First-principles data

Within r2SCAN with spin–orbit coupling, BiZn<sub>2</sub>VO<sub>6</sub> (space group #2) is found to have a SOC-induced valence-band spin splitting of 0.00 meV, a valence-band spin-splitting constant of 0.00 eV Å, a conduction-band spin splitting of 0.00 meV and a conduction-band spin-splitting coefficient α of 0.00 eV Å.
Within DFT-r2SCAN, Zr<sub>3</sub>Ni<sub>4</sub> (space group #148) is found to have a Re ε<sub>r</sub> at 633 nm wavelength of 2.6 and an imaginary part of the dielectric constant at a wavelength of 633 nm of 21.